Computed values

r²SCAN+rVV10 run on stack of α-In2Se3 (fourfold side down), α-In2Se3 (fourfold side down) and α-In2Se3 (fourfold side up) (bottom to top) in AbBcA BaAcB AcBbA stacking, sites lettered from the bottom, anions in capitals (remark: not checked against measurements; rough, as the gap is nearly or fully closed) finished: distance between neighboring atomic planes at the interface of layers 1 and 2 from the bottom = 3.107 Å, distance between neighboring atomic planes at the interface of layers 2 and 3 from the bottom = 3.018 Å